RbKRe$_4$As$_4$ in C2/m, No. 12, +0.5% (010) biaxial strain / DFT (LDA) / longest distance from Re to its first shell of neighbours 2.826 Å
W$_2$ReO$_9$ in Cmmm, No. 65, +0.75% strain applied along the [100] axis / DFT-PBE / longest distance from Re to its first shell of neighbours 1.910 Å / mean transverse strain -0.257 %
Re$_3$B in Cmcm, No. 63, pressurized to 4 GPa / DFT-PBE / longest distance from Re to its first shell of neighbours 2.241 Å / change in volume -1.051 %
WReSe$_4$ in Cm, No. 8, -0.8% (100) biaxial strain / PBE+D3(BJ) / longest distance from Re to its first shell of neighbours 2.533 Å / strain normal to the (100) plane 0.595 %
ReTiMo2Te8 in Pmm2 / rVV10 / longest distance from Re to its first shell of neighbours 2.749 Å
Re4S5Se3 in Pm, -4.5% biaxial strain in the (001) plane / PBE+D3(BJ) / longest distance from Re to its first shell of neighbours 2.915 Å / strain normal to the (001) plane 3.270 %
MoReS$_2$Te$_2$ in Imm2, No. 44, +2.4% (001) biaxial strain / DFT-r2SCAN / longest distance from Re to its first shell of neighbours 2.349 Å / strain normal to the (001) plane -3.285 %
YRe$_2$SiC in Cmcm, No. 63, +2% (001) biaxial strain / DFT-PBE / longest distance from Re to its first shell of neighbours 1.957 Å / strain normal to the (001) plane -1.943 %
Re$_3$Co$_5$ in Pmm2, No. 25, +2.4% (010) biaxial strain / DFT-PBEsol / longest distance from Re to its first shell of neighbours 2.865 Å / strain normal to the (010) plane -1.712 %
YReRu2Si2 in Cmmm, -1% uniaxial strain along [100] / DFT-PBE / longest distance from Re to its first shell of neighbours 2.714 Å / mean transverse strain 0.240 %
ZnReS4 in P2/m, at 6 GPa / DFT-PBEsol / longest distance from Re to its first shell of neighbours 2.339 Å / change in volume -4.494 %
MoReSe$_4$ in Cm, No. 8, -3.6% strain applied along the [100] axis / rev-vdW-DF2 / longest distance from Re to its first shell of neighbours 2.546 Å / mean transverse strain 0.573 %
ReB4 in Immm, +2.25% biaxial strain in the (010) plane / DFT-PBE / longest distance from Re to its first shell of neighbours 2.321 Å / strain normal to the (010) plane -1.271 %
W2Re in Fmmm, +2% biaxial strain in the (001) plane / DFT-PBEsol / longest distance from Re to its first shell of neighbours 2.769 Å / strain normal to the (001) plane -1.772 %
Re$_3$S$_4$Cl in P$\bar{1}$, No. 2, -3% (001) biaxial strain / PBE+D3(BJ) / longest distance from Re to its first shell of neighbours 2.664 Å / strain normal to the (001) plane 2.551 %
ReWS$_4$ in Pm, No. 6, +3% strain applied along the [100] axis / PBE+D3(BJ) / longest distance from Re to its first shell of neighbours 2.410 Å / mean transverse strain -0.747 %